{"compound": "clean TiN (100) facet", "system": "reaction C4H7O* + H2 → butanal + H* at a full inhibitor layer of butanal (bound by butanal → C4H7O* + ½ H2; 5.6 per nm²), 1.78 nm² supercell", "method": "rev-vdW-DF2//r2SCAN+rVV10", "remark": "r2SCAN+rVV10 missed its lab check on layers' densities and losses", "energy barrier with respect to the adsorbed state [eV]": 0.80, "apparent barrier (transition state vs. separated reactants) [eV]": 0.76, "reaction energy before product desorption, relative to the separated reactants [eV]": 0.58, "reaction energy from the separated reactants to the separated products [eV]": 1.54, "by-product desorption energy [eV]": 0.96}
{"compound": "bare W(110)", "system": "MoCl5 adsorbed on a full inhibitor layer of phenylphosphonic acid (bound by PhPO3H2 → PC6H6O3* + ½ H2; 2.0 per nm²), less one molecule per cell,, 1.48 nm² cell, gas at 10 Pa", "method": "transition-state theory on optB88-vdW//r2SCAN+rVV10", "remark": "not checked against measurements; with estimated vibrations", "log10 θeq of the intact molecule at 400 °C, neglecting reactions": 0.0}
{"compound": "product state of O-H* + Mo(PhEt)2 → O-Mo(PhEt)(PhEt·H)* on a-SiO2 at 4.1 OH nm⁻²", "system": "reaction Mo(PhEt)(PhEt·H)* + H2 → MoH(PhEt)(PhEt·H)* + H* (with that H on an atom that held the fragment, and then MoC16H22 leaves to the gas), lateral cell area 1.45 nm², under 10 Pa of gas", "method": "transition-state theory on optB88-vdW//r2SCAN+rVV10", "remark": "not checked against measurements; a lower path may exist; an approximate top, which may be no true saddle; an upper limit; one patch of a glass that a learned potential made; the precursor's own reaction is doubtful; the saddle covers only part of the step; the slab has a lower form", "log10 of the net turnover frequency in s⁻¹ at 150 °C, neglecting competing reactions": -10.7, "log10 of the net turnover frequency in s⁻¹ at 250 °C, neglecting competing reactions": -6.9, "log10 of the net turnover frequency in s⁻¹ at 350 °C, neglecting competing reactions": -4.6, "log10 of the net turnover frequency in s⁻¹ at 450 °C, neglecting competing reactions": -3.2}
{"compound": "hydroxylated monoclinic HfO2(-111), with 2.3 terminal OH and 2.3 bridging OH per nm²", "system": "reaction O-H* + HfCp(NMe2)3 → O-Hf(C5H5)(NMe2)2* + HNMe2 (HfCp(NMe2)3 = (cyclopentadienyl)tris(dimethylamido)hafnium), 1.31 nm² cell, gas at 10 Pa", "method": "transition-state theory on optB88-vdW//r2SCAN+rVV10", "remark": "not checked against measurements", "kB T² d ln k_des/dT for the gaseous product at 250 °C [eV]": 0.63, "log10 of the desorption rate constant of the gaseous product in s⁻¹ at 250 °C": 12.4}
{"compound": "clean (0001) surface of ruthenium", "system": "reaction HfCp(NMe2)3 → C11H22HfN3* + H* (by C-H scission; HfCp(NMe2)3 = (cyclopentadienyl)tris(dimethylamido)hafnium) at a full inhibitor layer of (dimethylamino)dimethyl(octyl)silane (bound by SiMe2(nOct)(NMe2) → SiC12H28N* + ½ H2; 1.9 per nm²), less one molecule per cell,, lateral cell area 1.57 nm², under 10 Pa of gas", "method": "transition-state theory on r2SCAN+rVV10", "remark": "not checked against measurements; the reference layer relaxed to a lower form; with estimated vibrations", "Arrhenius activation energy Ea with the adsorbed state as initial state, T = 250 °C [eV]": 0.88, "log₁₀ of the Arrhenius prefactor for the surface reaction starting from the adsorbed state, in s⁻¹, at 250 °C": 8.4, "log10(k/s⁻¹) from the adsorbed state at 250 °C": -0.2, "log10 of the reverse rate constant in s⁻¹ at 250 °C": 5.8, "log10 of the reactive sticking probability at 250 °C": -6.5}
{"compound": "clean (111) surface of copper", "system": "reaction Ru(EtCp)2 → C14H17Ru* + H* (by C-H scission; Ru(EtCp)2 = bis(ethylcyclopentadienyl)ruthenium) at a full inhibitor layer of octylphosphonic acid (bound by OctPO3H2 → PC8H18O3* + ½ H2; 5.4 per nm²), lateral cell area 1.48 nm², under 10 Pa of gas", "method": "transition-state theory on optB88-vdW//r2SCAN+rVV10", "remark": "not checked against measurements; a surface atom is drawn up, over an unknown barrier; from a constrained structure, not a true saddle; the final products' energy is unknown; the inhibitors move aside, over an unknown barrier; with estimated vibrations", "log10 of the net turnover frequency in s⁻¹ at 150 °C, neglecting competing reactions": -70.3, "log10 of the net turnover frequency in s⁻¹ at 250 °C, neglecting competing reactions": -57.0, "log10 of the net turnover frequency in s⁻¹ at 350 °C, neglecting competing reactions": -47.9}